Simulation summary

SevenNet-l3i5 (machine-learned potential) predicts that Ta$_2$TiCo$_9$ [P$\bar{3}$m1] has a bulk elastic modulus of 210 GPa.